theta-alumina, Ga–vacancy defect pair (Ga_Al–V_O), charge +1, spin 1/2, on the Al site with 4 O at a mean 1.77 Å and the O site with 3 Al at a mean 1.83 Å, about Cs symmetry, nucleus: O with 4 Al at 1.85 to 2.00 Å, 4.05 Å from the atom with the most spin / HSE (remark: this charge is never the stable one) / isotropic ¹⁷O hyperfine coupling a -12.9 MHz / axial ¹⁷O hyperfine coupling b (A∥ = a + 2b) -2.34 MHz / net spin on the atom (in its Voronoi cell) 0.018 electrons / net s spin on the atom (in its PAW sphere) 0.002 electrons / net p spin on the atom (in its PAW sphere) 0.010 electrons
C (Fd-3m), Al on C's site next to O on C's site, charge 0, spin 1/2, about Cs symmetry, nucleus: O with 2 C at 1.45 Å and 1 Al at 1.71 Å, part of the defect, 2.09 Å from the atom with the most spin / r2SCAN on HSE06 geometries (remark: in a test radical the isotropic part was over 25% off the all-electron value) / isotropic ¹⁷O hyperfine coupling a -184 MHz / axial ¹⁷O hyperfine coupling b (A∥ = a + 2b) -12.7 MHz
hexagonal lanthanum oxide (No. 164), Ge–O defect pair (Ge_La–O_i), charge 0, spin 1/2, about C1 symmetry, nucleus: O with 1 O at 2.19 Å and 5 La at 2.49 to 2.88 Å, with the most spin / DD-PBE0 on HSE06 geometries (remark: this charge is never the stable one) / isotropic ¹⁷O hyperfine coupling a -84.9 MHz / axial ¹⁷O hyperfine coupling b (A∥ = a + 2b) -86.7 MHz / quadrupole coupling eQVzz/h of ¹⁷O -9.23 MHz / net spin on the atom (in its Voronoi cell) 0.564 electrons
monoclinic hafnium oxide (No. 14), N–Y defect pair (N_O–Y_Hf), charge -1, spin 1/2, on the O site with 4 Hf at a mean 2.20 Å, about C1 symmetry, nucleus: O with 4 Hf at 2.12 to 2.30 Å, 2.6 Å from the atom with the most spin / DD-PBE0 on HSE06 geometries (remark: this charge is never the stable one) / isotropic ¹⁷O hyperfine coupling a -12.8 MHz / axial ¹⁷O hyperfine coupling b (A∥ = a + 2b) -5.37 MHz / quadrupole coupling eQVzz/h of ¹⁷O -0.76 MHz / net spin on the atom (in its Voronoi cell) 0.030 electrons
β-Ga2O3 (C2/m), Ca on Ga's site next to Sn on Ga's site, charge +1, spin 1/2, on the Ga site with 6 O at a mean 2.00 Å and the Ga site with 6 O at a mean 2.00 Å, about C1 symmetry, nucleus: O with 3 Ga at 1.86 to 1.95 Å, 2.76 Å from the atom with the most spin / HSE / isotropic ¹⁷O hyperfine coupling a -8.38 MHz / axial ¹⁷O hyperfine coupling b (A∥ = a + 2b) -7.62 MHz / quadrupole coupling eQVzz/h of ¹⁷O 6.67 MHz / field-gradient asymmetry η 0.17 / net spin on the atom (in its Voronoi cell) 0.041 electrons / net s spin on the atom (in its PAW sphere) 0.001 electrons
MgO (magnesium oxide) (No. 225), Sc–vacancy defect pair (Sc_Mg–V_Mg), charge +2, spin 3/2, about C2v symmetry, nucleus: O with 5 Mg at 2.09 to 2.20 Å, 2.97 Å from the atom with the most spin, mean of 2 alike / PBEsol on HSE06 geometries / isotropic ¹⁷O hyperfine coupling a -7.58 MHz / axial ¹⁷O hyperfine coupling b (A∥ = a + 2b) -16.2 MHz / quadrupole coupling eQVzz/h of ¹⁷O -5.38 MHz / net spin on the atom (in its Voronoi cell) 0.426 electrons
HfZrO4 (Pc), N on O's site next to Ta on Hf's site, polar orthorhombic phase, Hf and Zr in alternate (001) planes, charge +1, spin 1/2, on the O site with 2 Hf and 1 Zr at a mean 2.11 Å, about C1 symmetry, nucleus: O with 1 Ta at 2.07 Å, 1 Hf at 2.08 Å and 1 Zr at 2.20 Å, 2.64 Å from the atom with the most spin / DD-PBE0 on HSE06 geometries (remark: this charge is never the stable one) / isotropic ¹⁷O hyperfine coupling a -7.68 MHz / axial ¹⁷O hyperfine coupling b (A∥ = a + 2b) -6.65 MHz / quadrupole coupling eQVzz/h of ¹⁷O 1.84 MHz / net spin on the atom (in its Voronoi cell) 0.037 electrons
ZrSiO4 (zirconium silicate) (No. 141), N–Y defect pair (N_O–Y_Zr), charge 0, spin 1, about Cs symmetry, nucleus: O with 1 Si at 1.62 Å, 1 Zr at 2.20 Å and 1 Y at 2.27 Å, 2.7 Å from the atom with the most spin / PBEsol on HSE06 geometries / isotropic ¹⁷O hyperfine coupling a -3.83 MHz / axial ¹⁷O hyperfine coupling b (A∥ = a + 2b) -1.82 MHz / quadrupole coupling eQVzz/h of ¹⁷O -2.72 MHz / net spin on the atom (in its Voronoi cell) 0.025 electrons
wurtzite zinc oxide (No. 186), Bi-on-Zn substitution (Bi_Zn), charge +2, spin 1/2, about C3v symmetry, nucleus: O with 4 Zn at 1.93 to 1.98 Å, 5.3 Å from the atom with the most spin, mean of 3 alike / PBEsol on HSE06 geometries (remark: another electronic state than HSE06's; not a gapped ground state in this method) / isotropic ¹⁷O hyperfine coupling a -3.49 MHz / axial ¹⁷O hyperfine coupling b (A∥ = a + 2b) -0.21 MHz / quadrupole coupling eQVzz/h of ¹⁷O -0.32 MHz / net spin on the atom (in its Voronoi cell) 0.008 electrons
C-type yttrium oxide, Bi-on-Y substitution (Bi_Y), charge +1, spin 1/2, on the Y site with 6 O at a mean 2.28 Å, about S6 symmetry, nucleus: O with 1 Bi at 2.26 Å and 3 Y at 2.29 to 2.37 Å, 2.26 Å from the atom with the most spin, mean of 6 alike / HSE (remark: this charge is never the stable one) / isotropic ¹⁷O hyperfine coupling a -40.4 MHz / axial ¹⁷O hyperfine coupling b (A∥ = a + 2b) -20.2 MHz / quadrupole coupling eQVzz/h of ¹⁷O -4.25 MHz / field-gradient asymmetry η 0.14 / net spin on the atom (in its Voronoi cell) 0.124 electrons / net s spin on the atom (in its PAW sphere) 0.005 electrons
low quartz (silica), Tc-on-Si substitution (Tc_Si), charge +1, spin 1, about C2 symmetry, nucleus: O with 2 Si at 1.60 to 1.62 Å, 4.1 Å from the atom with the most spin, mean of 2 alike / HSE / isotropic ¹⁷O hyperfine coupling a -0.82 MHz / axial ¹⁷O hyperfine coupling b (A∥ = a + 2b) -0.32 MHz / quadrupole coupling eQVzz/h of ¹⁷O -5.24 MHz / field-gradient asymmetry η 0.21 / net spin on the atom (in its Voronoi cell) 0.002 electrons / net p spin on the atom (in its PAW sphere) 0.002 electrons
monoclinic zirconia, Mg–H defect pair (Mg_Zr–H_i), charge 0, spin 1/2, about C1 symmetry, nucleus: O with 2 Zr at 2.08 to 2.12 Å and 1 O at 2.35 Å, with the most spin / HSE (remark: this charge is never the stable one) / isotropic ¹⁷O hyperfine coupling a -44.4 MHz / axial ¹⁷O hyperfine coupling b (A∥ = a + 2b) -110 MHz / quadrupole coupling eQVzz/h of ¹⁷O -12.7 MHz / field-gradient asymmetry η 0.26 / net spin on the atom (in its Voronoi cell) 0.722 electrons / net s spin on the atom (in its PAW sphere) 0.011 electrons
HfSiO4 (I41/amd), B on Si's site next to Si on Hf's site, charge -2, spin 1/2, about Cs symmetry, nucleus: O with 2 Si at 1.63 to 1.80 Å and 1 Hf at 2.38 Å, 1.8 Å from the atom with the most spin / HSE / isotropic ¹⁷O hyperfine coupling a -109 MHz / axial ¹⁷O hyperfine coupling b (A∥ = a + 2b) -7.08 MHz / quadrupole coupling eQVzz/h of ¹⁷O -4.39 MHz / field-gradient asymmetry η 0.89 / net spin on the atom (in its Voronoi cell) 0.053 electrons / net s spin on the atom (in its PAW sphere) 0.012 electrons
rutile titanium dioxide (No. 136), Ru-on-Ti substitution (Ru_Ti), charge -1, spin 1/2, about D2h symmetry, nucleus: O with 2 Ti at 1.93 to 1.94 Å and 1 Ru at 2.00 Å, 2.0 Å from the atom with the most spin, mean of 2 alike / r2SCAN on HSE06 geometries (remark: in a test radical the isotropic part was over 25% off the all-electron value) / isotropic ¹⁷O hyperfine coupling a -2.54 MHz / axial ¹⁷O hyperfine coupling b (A∥ = a + 2b) -6.51 MHz
tetragonal rutile tin dioxide, Cr-on-Sn substitution (Cr_Sn), charge 0, spin 1, about D2h symmetry, nucleus: O with 1 Cr at 1.93 Å and 2 Sn at 2.11 Å, 1.93 Å from the atom with the most spin, mean of 2 alike / PBEsol on HSE06 geometries / isotropic ¹⁷O hyperfine coupling a 3.75 MHz / axial ¹⁷O hyperfine coupling b (A∥ = a + 2b) 2.73 MHz / quadrupole coupling eQVzz/h of ¹⁷O 4.50 MHz / net spin on the atom (in its Voronoi cell) -0.035 electrons